First-principles data

Within rev-vdW-DF2//r2SCAN+rVV10, a neutral S atom on Si's site in clean Si(111)-2×2 with adatoms (1.54 nm² cell) (remark: r2SCAN+rVV10 missed its lab check; includes a rearrangement of the surface; the dopant has lost some of that site's bonds) is found to have an energy change on moving the atom from the sixth atomic layer into an adatom's place, negative if favourable of -1.70 eV.
Within harmonic transition-state theory on RPBE//rev-vdW-DF2, the reaction Ni(CH2CHCH2)(Cp)* → Ni(cyclo[CCHCHCHCH])(CH2CHCH2)* + H* on Si-terminated NiSi2(111) precovered with 7.8 Cl per nm² (slab area 1.15 × 10⁻¹⁴ cm² per cell) (remark: the surface itself rearranges; the layer rearranges into a higher form than its reference, and a lower one may exist; a lower path may have been missed; may be too fast, as any rise to the separated fragments isn't counted) is found to have a log10(k$_{f}$/s⁻¹) at 200 °C of -25.4, a log10(k$_{f}$/s⁻¹) at 300 °C of -19.0, a log10(k$_{f}$/s⁻¹) at 400 °C of -14.5 and a log₁₀ of the reaction probability per gas-surface collision at 300 °C, without blocking by the layer of -36.3.
the gas-phase dissociative electron attachment e⁻ + SbCl2(OtBu) → SbCl(OtBu)⁻ + Cl was studied in ωB97M-V//ωB97X-D3(BJ) (remark: not checked against measurements), where its 0 K thermochemical threshold energy equals 1.94 eV.
Within rev-vdW-DF2, CHCHCCH(O)CH$_{2}$CHCC* → CHCHCCHO* + CH$_{2}$CHCC* on Rh(100) is found to have a d$_{TS}$(C–C) of the breaking bond of 2.13 Å, an imaginary frequency of the transition state (magnitude, rigid slab) of 490 1/cm, a Q$_{ads}$^TS (Bader, net) of -1.14 e and a change in forward activation energy on including zero-point energy of -0.12 eV.
Substitutional magnesium on the titanium site next to an oxygen-site vacancy (Mg$_{\mathrm{Ti}}$–V$_{\mathrm{O}}$) in rutile TiO$_{2}$ (P4$_{2}$/mnm, No. 136) (charge -1, spin 1/2, about C1 symmetry, nucleus: O with 2 Ti at 1.83 to 1.97 Å and 1 Mg at 1.97 Å, 1.97 Å from the atom with the most spin) was studied in r2SCAN on HSE06 geometries (remark: the sign means little, as η is near 1), where its ¹⁷O C$_{Q}$ equals -1.97 MHz.
the elementary step CH$_{3}$CH(CH$_{3}$)OH* → CH$_{3}$CH(CH$_{2}$)OH* + H* on C$_{6}$H$_{6}$-covered Mo(110) with 1.7 preadsorbed C$_{6}$H$_{6}$ per nm² (slab area 1.75 × 10⁻¹⁴ cm² per cell) was studied in optB88-vdW//rev-vdW-DF2 (remark: the same calculation in rev-vdW-DF2 missed its lab check on clean surfaces' barriers), where its activation energy from the adsorbed reactant equals 1.01 eV.
Within rev-vdW-DF2//r2SCAN+rVV10, initially bare Ag(100), after adsorbing 18.1 O per nm² (1.33 nm² cell) (remark: a rebuilt layer, which a real surface needn't reach; r2SCAN+rVV10 missed its lab check on level shifts; the slab may be too thin) is found to have an electron work function of 5.70 eV and a Φ(modified) − Φ(unmodified) of 1.17 eV.
Within r2SCAN, substitutional oxygen on the arsenic site next to substitutional oxygen on the arsenic site (O$_{\mathrm{As}}$–O$_{\mathrm{As}}$) in zinc-blende AlAs (charge +2, C2v symmetry, local vibrational mode: the 2nd highest of 10 found about its light atoms, shared by the defect's O and O) (remark: further local modes may be missing) is found to have a harm. freq. of 472 1/cm, a harmonic mode frequency ω (64-site supercell, Brillouin zone sampled at one point) of 474 1/cm and a harmonic frequency with ¹⁸O replacing ¹⁶O at both O sites of the defect of 455 1/cm.
a vacant O site with 2 neighboring Hf exchanged for 2 La near the boundary between an amorphous HfO$_{2}$ film and the underlying amorphous SiO$_{2}$ (z = 2.7 Å into amorphous HfO$_{2}$, with z = 0 at interface 1) was studied in r2SCAN (remark: one site in one model; a metastable level in HSE06; the glass itself may hold the carrier; includes a wider rearrangement of the stack; the same calculation in HSE06 missed its lab check), where its +1/0 trap level above the valence band edge of amorphous HfO$_{2}$ equals 0.31 eV.
Within PBEsol ΔSCF on HSE06 geometries, an Al atom (bonded to 4 N at 1.89 to 1.92 Å; 5.6 Å from the defect's centre; 3.9 Å into the Al0.25Ga0.75N from the interface at the N face (000-1) of Al0.25Ga0.75N) at interstitial H (charge +1; 5.1 Å into the Al0.25Ga0.75N from the interface at the N face (000-1) of Al0.25Ga0.75N) in a stack of SiO2 on the polar faces of Al0.25Ga0.75N (remark: atoms' shifts narrowly missed their lab check; one small model of the interface; the frozen core made Al's shifts 12% off in test molecules) is found to have a final-state component of the Al 2p CLS vs. the same atom in the defect-free cell of -0.02 eV.
Within r2SCAN+rVV10, a C atom (bonded to 3 H and N; C-N 1.45 Å; one of 6 alike) of intact adsorbed Hf(NMe2)4 on AlN(0001) with 3/4 ML of F (1 ML = one per top-layer Al atom) (coverage 1.00 × 10¹⁴ cm⁻²) (remark: the slab has an unscreened polarization field; partly dissociated, with a bond stretched by over 18%; a bond of the surface opens) is found to have a d$_{min}$(C–H) of 1.09 Å, a C-H bond length (max) of 1.10 Å and a height h above the top non-H atom of the adsorbate-free slab of 3.9 Å.
The reaction Si-CH3 + CH3OH → Si-OCH3 + CH4 of one molecule with one Si-CH3 bond in hydrogenated amorphous silicon-carbon alloy (a-SiC:H) with 42 at.% H (model composition Si$_{40}$C$_{44}$H$_{60}$) (at one 1.87 Å bond picked for a low transition state, with the attacked Si bonded to 1 H and 3 C, and the leaving C to 3 H and 1 Si at angles of 107°, 112° and 114° to the bond, with the molecule beside it, before it reacts) was studied in r2SCAN+rVV10 (remark: the glass is a bond-switching model), where its separation between the Si under attack and the departing C equals 1.86 Å, its r(Si_attacked–O_molecule) equals 3.73 Å, its separation of the migrating hydrogen from the molecule-derived oxygen equals 0.97 Å and its distance d(C–H) between the leaving and transferred atoms equals 3.31 Å.
Within r2SCAN+rVV10//rev-vdW-DF2, the surface step Ir(acac)(CO)$_{2}$* → Ir(CO)$_{2}$* + acac* on the iridium (211) surface predosed with 5.5 H per nm² (1.82 nm² cell, acac: acetylacetonate) (remark: the same calculation in rev-vdW-DF2 missed its lab check on clean surfaces' barriers; an adsorbed state may be short-lived) is found to have an activation energy from the adsorbed reactant of 0.33 eV.
A Br atom (bonded to 2 Hf of the surface) of reacted SiBr4 (split into Br3Si (on Hf and O) and Br (on Hf)) on clean monoclinic HfO$_{2}$($\bar{1}$11) slab (coverage 0.76 × 10¹⁴ cm⁻²) was studied in r2SCAN+rVV10 (remark: other products may be lower), where its length of the shortest bond from bromine to surface hafnium equals 2.69 Å, its longest Br–Hf bond length to the surface equals 3.27 Å and its height h above the top non-H atom of the adsorbate-free slab equals 1.1 Å.
The band of the torsion of OH bonded to Mo (mixed with the bend of OH bonded to Mo; one mode per cell) at the reacting site after the step O-MoO2Cl* + H2O → O-MoO2(OH)* + HCl (earlier: MoO2Cl2 binds at O-H and loses Cl as HCl) on a-InGaZnO$_{4}$ terminated by OH at an areal density of 6.9 nm⁻² (computational cell 1.2 nm² in area) was studied in r2SCAN+rVV10 (remark: one small patch, and a learned potential made the glass; the product may have lower forms), where its share of the assigned vibration in the band equals 42 %.
A Zn atom (bonded to 4 O at 1.94 to 2.03 Å) (the lower in coupling of 2 such) in amorphous Ga-Zn oxide (Ga:Zn = 1:2) (defect-free, quenched sample 5) was studied in r2SCAN with semicore states (remark: such values missed their lab check; a learned potential made the glass), where its C_Q(⁶⁷Zn) equals 18.5 MHz.